Task: estimate the DFT (r2SCAN) result for Cs2C3HO3N3·2H2O [#44].
Answer: E(VB) − E(VB−1) 0.00 eV

Task: estimate the DFT (r2SCAN) result for C13H13FO4 [#4].
Answer: r2SCAN band gap without spin-orbit coupling 4.52 eV

Q: What does r²SCAN+rVV10 shifted to the HSE06 gap give for CsKPdBr4 [#47]?
A: The refractive index along the a axis at 589 nm is 1.66, the refractive index at 589 nm for light polarized along b is 1.97 and the RI at 589 nm (along c) is 1.93.

Task: estimate the r²SCAN + spin-orbit coupling result for RaAcAgS3 [#12].
Answer: spin splitting of the valence band 0.00 meV, valence-band spin-splitting strength αv 0.00 eV Å, spin-splitting energy ΔE (CB) 0.00 meV and conduction-band spin-splitting coefficient α 0.00 eV Å